r²SCAN run on Cu2O (Cmcm) (remark: elastically unstable) finished: elastic stiffness constant C11 = 292 GPa, elastic stiffness constant C12 = 55.4 GPa, elastic stiffness constant C13 = 54.4 GPa, elastic stiffness constant C22 = 68.5 GPa, elastic stiffness constant C23 = 57.8 GPa, elastic stiffness constant C33 = 69.5 GPa